Q: What does mBJ give for Pb2SnGeF8 in P4mm?
A: The CBM effective mass is 0.75 m_0.

Q: What does rVV10 give for GeBi2Sb2Te7 in P3m1 (remark: doubtful: the gap is so narrow that the bands may be inverted)?
A: The CBM effective mass is 0.11 m_0.

Q: What does PBEsol give for cesium lead bromide (CsPbBr3) in Amm2, #38?
A: The CBM effective mass is 0.22 m_0.

Task: estimate the PW91 result for zinc-blende gallium phosphide in F-43m, #216 (+1% [110] uniaxial strain).
Answer: CBM effective mass 0.32 m_0
When GaP (F-43m) is measured, the electron mass is 0.25 m_e (n-type, cyclotron mass, B along [100], pulsed-field cyclotron resonance).

Q: What does PBE+D3(BJ) give for ordered Mg0.75Zn0.25O in Cmmm, #65 (-2.4% [010] uniaxial strain)?
A: The CBM effective mass is 0.30 m_0.

Q: What does PBEsol give for KRbY2Cd2As4 in Cm (+1.5% biaxial strain in the (001) plane) (remark: doubtful)?
A: The CBM effective mass is 0.34 m_0.

Task: estimate the PBEsol result for NbTaO5 in P21/m, #11 (shear strain of +3.38% between the [010] and [100] directions).
Answer: CBM effective mass 0.61 m_0

Task: estimate the r2SCAN result for ordered Ba0.5Sr0.5HfO3 in Pmm2, #25.
Answer: CBM effective mass 0.49 m_0

Q: What does r2SCAN give for perovskite KTO?
A: The CBM effective mass is 0.42 m_0.
Measurements on it find an electron mass of 0.8 m_e (perovskite, density-of-states, Seebeck coefficient).

Q: What does PBEsol give for rhombohedral aluminum carbide in R-3m, #166?
A: The CBM effective mass is 0.34 m_0.

Q: What does r2SCAN give for orthorhombic ZnSiN2 in Pna21 (at 5 GPa)?
A: The CBM effective mass is 0.35 m_0.

Q: What does PBE give for Pt3Ti3Ge2Si in C222, #21?
A: The CBM effective mass is 0.58 m_0.

Q: What does r2SCAN give for Zr3SnPb2O9 in P-3m1, #164 (cell parameters taken from Pb2SnTi3O9)?
A: The CBM effective mass is 0.25 m_0.

Task: estimate the PBEsol result for Ti2HfBa3O9 in P4/mmm, #123 (at 9 GPa).
Answer: CBM effective mass 0.59 m_0

Task: estimate the PBEsol result for ordered Ga0.5In0.5N in Cm, #8 (remark: doubtful: the gap is so narrow that the bands may be inverted).
Answer: CBM effective mass 0.04 m_0

Task: estimate the TASK result for 4H-silicon carbide ((0001)-plane biaxial strain: +1.5%).
Answer: CBM effective mass 0.34 m_0
Experimentally, unstrained SiC (4H, P63mc) has an electron mass of 0.36 m_e (300 K).